First-principles data

Compound  Symmetry  Functional  Result
orthorhombic potassium copper vanadium sulfide KCu<sub>2</sub>VS<sub>4</sub>  Ama2  r²SCAN  mean atomic volume 22 Å³/atom
trigonal copper manganese oxide CuMn<sub>2</sub>O<sub>6</sub>  P-31m  r2SCAN+U+rVV10  compression modulus 74 GPa
beta-pentalithium aluminate  -  r²SCAN  compression modulus 88 GPa
orthorhombic Mg-Pt-In compound MgPt<sub>2</sub>In<sub>2</sub>  Pmmn  r²SCAN  plasma frequency ω<sub>p</sub> 6.39 eV; RMS Fermi velocity 8.79 ×10⁵ m/s; ρ<sub>0λ</sub> product 11.0 ×10⁻¹⁶ Ω m²; lowest plasma frequency ω<sub>p</sub> 5.57 eV; largest intraband plasma frequency 7.03 eV; resistivity–mean free path product along the best axis 9.21 ×10⁻¹⁶ Ω m²
tetragonal Ca-Y-Au compound CaY<sub>4</sub>Au<sub>5</sub>  P4/mmm  r²SCAN  absorptive part of the interband relative permittivity at 3 eV 7.0; absorptive part of the interband relative permittivity at 5 eV 6.4
tetragonal lithium scandate (LiScO<sub>2</sub>)  I4<sub>1</sub>/amd  GW (G0W0@r2SCAN)  calculated min. direct gap 6.78 eV; QP weight at the VBM 0.77; quasiparticle weight at the conduction band minimum 0.80
tetragonal cerium fluorosulfide (CeSF)  P4/nmm  HSE06  calculated min. direct gap 2.02 eV
monoclinic silver rhodium fluoride AgRhF<sub>4</sub>  C2/c  r²SCAN  density-of-states mass of conduction electrons 4.5 m₀; CB effective density of states at 300 K 2.4e+20 cm⁻³; energy separation to the next conduction band 0.00 eV; valence-band hole effective mass 4.4 m₀; valence band DOS mass 7.5 m₀; VB effective density of states at 300 K 5.1e+20 cm⁻³
hexagonal Y-Ir-Cu-Al compound Y<sub>3</sub>IrCu<sub>2</sub>Al<sub>3</sub>  P-62m  r²SCAN  C<sub>abs</sub>/V of a small sphere in water (400–700 nm) 19 μm²/μm³; C<sub>abs</sub>/V of a small sphere in water (700–1350 nm) 8.6 μm²/μm³
rhombohedral As3 Cu1 Te4 Y8  R-3m  r2SCAN+rVV10  As 4p-band center vs. E<sub>F</sub> (occupied states) -3.14 eV; 5s orbital population per Te atom (occupied states) 1.6; Te 5s-band center vs. E<sub>F</sub> (occupied states) -12.34 eV; 5p orbital population per Te atom (occupied states) 4.6; Te 5p-band center vs. E<sub>F</sub> (occupied states) -3.96 eV
PdSiF6  R-3  r²SCAN  dE_g/dP 4.9 meV/GPa; calculated volume deformation potential of the band gap a<sub>V</sub> -0.19 eV; calculated volume deformation potential of the minimum direct band gap -2.23 eV; d ln M/d ln V -0.01; hydrostatic bulk modulus 38.3 GPa
orthorhombic Pd-Au-In compound Pd<sub>2</sub>Au<sub>3</sub>In  Fddd  r²SCAN  5p orbital population per In atom (occupied states) 2.2; In 5p-band center vs. E<sub>F</sub> (occupied states) -4.00 eV